{"formula": "gaseous TiHCl3", "case": "name: trichlorohydridotitanium", "xc": "ωB97X-D3(BJ)", "Hirshfeld charge on Ti [e]": 0.44, "Hirshfeld charge on H [e]": -0.09, "Hirshfeld charge per Cl atom [e]": -0.12}
{"formula": "gaseous TiCl4(SMe2)⁺", "case": "doublet, in loosely held pieces, cation of: tetrachloro(dimethyl sulfide)titanium", "xc": "ωB97X-D3(BJ)", "Hirshfeld charge on Ti [e]": 0.44, "lowest Hirshfeld partial charge on any Cl atom [e]": -0.09, "most positive Cl net atomic charge by Hirshfeld partitioning [e]": -0.04, "integrated spin density on the Ti atom (Hirshfeld partitioning)": 0.01, "minimum Hirshfeld spin population on any Cl atom": 0.00, "maximum Hirshfeld spin population on a single Cl atom": 0.10}
{"formula": "gaseous TiF4(C2H4)⁺", "case": "doublet, in loosely held pieces, cation of: (ethylene)tetrafluorotitanium", "xc": "ωB97X-D3(BJ)", "Hirshfeld charge on Ti [e]": 0.89, "lowest Hirshfeld partial charge on any F atom [e]": -0.18, "most positive F net atomic charge by Hirshfeld partitioning [e]": -0.17, "integrated spin density on the Ti atom (Hirshfeld partitioning)": 0.01, "minimum Hirshfeld spin population on any F atom": 0.00, "maximum Hirshfeld spin population on a single F atom": 0.06}
{"formula": "gaseous TiCl(OEt)⁺", "case": "doublet, cation of: chloro(ethoxo)titanium", "xc": "ωB97X-D3(BJ)", "Hirshfeld charge on Ti [e]": 1.01, "Hirshfeld charge on Cl [e]": -0.09, "Hirshfeld group charge q(OEt) [e]": 0.07, "integrated spin density on the Ti atom (Hirshfeld partitioning)": 1.01, "integrated spin density on the Cl atom (Hirshfeld partitioning)": 0.01, "ethoxy group spin population (Hirshfeld)": -0.02}
{"formula": "gaseous Ti(OtBu)2", "case": "name: bis(tert-butoxo)titanium", "xc": "ωB97X-D3(BJ)", "Hirshfeld charge on Ti [e]": 0.45, "Hirshfeld charge on each tert-butoxo ligand [e]": -0.22, "integrated spin density on the Ti atom (Hirshfeld partitioning)": 1.95, "Hirshfeld spin population on each tert-butoxo ligand": 0.03}
{"formula": "gaseous TiCl4(AsH3)", "case": "name: (arsine)tetrachlorotitanium", "xc": "ωB97X-D3(BJ)", "Hirshfeld charge on Ti [e]": 0.34, "Hirshfeld charge per Cl atom [e]": -0.14, "Hirshfeld charge on the arsine ligand [e]": 0.23}
{"formula": "gaseous TiF(OH)3⁺", "case": "doublet, cation of: fluorotrihydroxotitanium", "xc": "ωB97X-D3(BJ)", "Hirshfeld charge on Ti [e]": 0.88, "Hirshfeld charge on F [e]": -0.18, "q_min (Hirshfeld, one OH ligand) [e]": -0.02, "most positive Hirshfeld (stockholder) charge on a coordinated OH group [e]": 0.34, "integrated spin density on the Ti atom (Hirshfeld partitioning)": 0.00, "integrated spin density on the F atom (Hirshfeld partitioning)": 0.00}
{"formula": "gaseous TiF4(PMe3)", "case": "name: tetrafluoro(trimethylphosphine)titanium", "xc": "ωB97X-D3(BJ)", "Hirshfeld charge on Ti [e]": 0.64, "Hirshfeld charge per F atom [e]": -0.24, "Hirshfeld charge on the trimethylphosphine ligand [e]": 0.34}
{"formula": "gaseous TiH2F⁻", "case": "triplet, anion of: fluorodihydridotitanium", "xc": "ωB97X-D3(BJ)", "Hirshfeld charge on Ti [e]": -0.05, "Hirshfeld charge per H atom [e]": -0.29, "Hirshfeld charge on F [e]": -0.38, "integrated spin density on the Ti atom (Hirshfeld partitioning)": 1.95, "Hirshfeld spin on each H": 0.02, "integrated spin density on the F atom (Hirshfeld partitioning)": 0.01}
{"formula": "gaseous TiCl2I", "case": "name: dichloroiodotitanium", "xc": "ωB97X-D3(BJ)", "Hirshfeld charge on Ti [e]": 0.42, "Hirshfeld charge per Cl atom [e]": -0.16, "Hirshfeld charge on I [e]": -0.10, "integrated spin density on the Ti atom (Hirshfeld partitioning)": 1.01, "Hirshfeld spin on each Cl": 0.00, "integrated spin density on the I atom (Hirshfeld partitioning)": -0.01}
{"formula": "gaseous Ti(GeH3)Cl3", "case": "name: trichloro(germyl)titanium", "xc": "ωB97X-D3(BJ)", "Hirshfeld charge on Ti [e]": 0.35, "Hirshfeld charge on the germyl ligand [e]": 0.02, "Hirshfeld charge per Cl atom [e]": -0.12}
{"formula": "gaseous TiPhCl3⁺", "case": "doublet, cation of: trichloro(phenyl)titanium", "xc": "ωB97X-D3(BJ)", "Hirshfeld charge on Ti [e]": 0.48, "Hirshfeld charge on the phenyl ligand [e]": 0.63, "Hirshfeld charge per Cl atom [e]": -0.04, "integrated spin density on the Ti atom (Hirshfeld partitioning)": 0.04, "Hirshfeld spin population on the phenyl ligand": 0.92, "Hirshfeld spin on each Cl": 0.03}
{"formula": "gaseous TiFCl3⁻", "case": "doublet, anion of: trichlorofluorotitanium", "xc": "ωB97X-D3(BJ)", "Hirshfeld charge on Ti [e]": 0.32, "Hirshfeld charge on F [e]": -0.30, "Hirshfeld charge per Cl atom [e]": -0.34, "integrated spin density on the Ti atom (Hirshfeld partitioning)": 0.89, "integrated spin density on the F atom (Hirshfeld partitioning)": 0.01, "Hirshfeld spin on each Cl": 0.03}
{"formula": "gaseous TiCl3(OSiMe3)⁻", "case": "doublet, anion of: trichloro(trimethylsiloxo)titanium", "xc": "ωB97X-D3(BJ)", "Hirshfeld charge on Ti [e]": 0.35, "lowest Hirshfeld partial charge on any Cl atom [e]": -0.34, "most positive Cl net atomic charge by Hirshfeld partitioning [e]": -0.33, "Hirshfeld charge on the trimethylsiloxo ligand [e]": -0.36, "integrated spin density on the Ti atom (Hirshfeld partitioning)": 0.89, "minimum Hirshfeld spin population on any Cl atom": 0.02}
{"formula": "gaseous TiClBr", "case": "name: bromochlorotitanium", "xc": "ωB97X-D3(BJ)", "Hirshfeld charge on Ti [e]": 0.48, "Hirshfeld charge on Cl [e]": -0.25, "Hirshfeld charge on Br [e]": -0.23, "integrated spin density on the Ti atom (Hirshfeld partitioning)": 1.97, "integrated spin density on the Cl atom (Hirshfeld partitioning)": 0.02, "integrated spin density on the Br atom (Hirshfeld partitioning)": 0.01}
{"formula": "gaseous TiClBr2⁻", "case": "triplet, anion of: dibromochlorotitanium", "xc": "ωB97X-D3(BJ)", "Hirshfeld charge on Ti [e]": 0.14, "Hirshfeld charge on Cl [e]": -0.36, "Hirshfeld charge per Br atom [e]": -0.39, "integrated spin density on the Ti atom (Hirshfeld partitioning)": 1.88, "integrated spin density on the Cl atom (Hirshfeld partitioning)": 0.02, "Hirshfeld spin on each Br": 0.05}
{"formula": "gaseous Ti(SiCl3)Cl3", "case": "name: trichloro(trichlorosilyl)titanium", "xc": "ωB97X-D3(BJ)", "Hirshfeld charge on Ti [e]": 0.35, "Hirshfeld charge on the trichlorosilyl ligand [e]": -0.04, "partial charge (Hirshfeld) per terminal Cl on the central Ti [e]": -0.10}
{"formula": "gaseous Ti(NEtMe)2⁺", "case": "doublet, rearranged, cation of: bis(ethylmethylamido)titanium", "xc": "ωB97X-D3(BJ)", "Hirshfeld charge on Ti [e]": 0.59, "integrated spin density on the Ti atom (Hirshfeld partitioning)": 1.00}
{"formula": "gaseous Ti(iPr)Cl3", "case": "name: trichloro(isopropyl)titanium", "xc": "ωB97X-D3(BJ)", "Hirshfeld charge on Ti [e]": 0.43, "iPr group charge (Hirshfeld) [e]": 0.02, "Hirshfeld charge per Cl atom [e]": -0.15}
{"formula": "gaseous Ti(CF3)Cl3⁺", "case": "doublet, rearranged, cation of: trichloro(trifluoromethyl)titanium", "xc": "ωB97X-D3(BJ)", "Hirshfeld charge on Ti [e]": 0.54, "lowest Hirshfeld partial charge on any Cl atom [e]": 0.01, "most positive Cl net atomic charge by Hirshfeld partitioning [e]": 0.12, "integrated spin density on the Ti atom (Hirshfeld partitioning)": 0.01, "minimum Hirshfeld spin population on any Cl atom": 0.00, "maximum Hirshfeld spin population on a single Cl atom": 0.51}
{"formula": "gaseous TiF3(NMe2)", "case": "name: (dimethylamido)trifluorotitanium", "xc": "ωB97X-D3(BJ)", "Hirshfeld charge on Ti [e]": 0.70, "lowest Hirshfeld partial charge on any F atom [e]": -0.25, "most positive F net atomic charge by Hirshfeld partitioning [e]": -0.23, "Hirshfeld partial charge of the N(CH3)2 ligand [e]": 0.04}
{"formula": "gaseous TiEtCl⁻", "case": "quartet, rearranged, anion of: chloro(ethyl)titanium", "xc": "ωB97X-D3(BJ)", "remark": "a ground state's spin is unsure", "Hirshfeld charge on Ti [e]": -0.13, "Hirshfeld charge on Cl [e]": -0.44, "integrated spin density on the Ti atom (Hirshfeld partitioning)": 2.85, "integrated spin density on the Cl atom (Hirshfeld partitioning)": 0.05}
{"formula": "gaseous Ti(vinyl)Cl3⁻", "case": "doublet, anion of: trichloro(vinyl)titanium", "xc": "ωB97X-D3(BJ)", "Hirshfeld charge on Ti [e]": 0.30, "Hirshfeld charge of the vinyl ligand [e]": -0.34, "lowest Hirshfeld partial charge on any Cl atom [e]": -0.33, "most positive Cl net atomic charge by Hirshfeld partitioning [e]": -0.30, "integrated spin density on the Ti atom (Hirshfeld partitioning)": 0.88, "Hirshfeld-integrated spin density ρs on the ethenyl group": 0.04}
{"formula": "gaseous Ti(NH2)2(NMe2)⁻", "case": "singlet, anion of: diamido(dimethylamido)titanium", "xc": "ωB97X-D3(BJ)", "remark": "a ground state's spin is unsure; the ion is at best metastable", "Hirshfeld charge on Ti [e]": 0.10, "Hirshfeld q(NH2) per ligand [e]": -0.35, "Hirshfeld partial charge of the N(CH3)2 ligand [e]": -0.41}